crystal & functional & remark & hopping diffusion barrier in the easiest direction [eV] & barrier for exchange with a surface atom [eV] \\
\hline
a single Ru adatom on Cu(100) with Mn in a quarter of its top layer & DFT-PBEsol & not checked against measurements; functionals disagree on its spin; the added element's arrangement is assumed & 1.134 & 0.852 \\